crystal  space group  case  theory  remark  result
cobalt disilicide (CoSi₂)  Fm3̄m  (111) cleavage with Fe replacing Co atoms at the fracture plane, fluorite lattice, Fe sheet at 2.05 per nm² = 1 per 4 2D primitive cells, neutral cell, interplanar spacing at the cut 1.53 Å, Si termination on both cleaved faces  r2SCAN meta-GGA  -  traction (at a rigid opening of 0.25 Å) 27.2 GPa; traction (at a rigid opening of 0.45 Å) 30.6 GPa; traction (at a rigid opening of 0.65 Å) 27.4 GPa; traction (at a rigid opening of 0.9 Å) 21.2 GPa; traction (at a rigid opening of 1.4 Å) 8.62 GPa; traction (at a rigid opening of 2.2 Å) 2.09 GPa
titanium diboride (TiB₂)  P6/mmm  cleavage along the (101̄0) plane, isostructural with AlB₂, split between atomic planes initially 0.87 Å apart, exposing B on one face and Ti on the opposite face  r2SCAN meta-GGA  r2SCAN probably overstates the clean faces' magnetism  traction (at a rigid opening of 1.05 Å) 48.8 GPa; traction (at a rigid opening of 1.4 Å) 30.8 GPa; traction (at a rigid opening of 1.9 Å) 19.4 GPa; traction (at a rigid opening of 2.6 Å) 11.1 GPa; traction (at a rigid opening of 3.6 Å) 4.18 GPa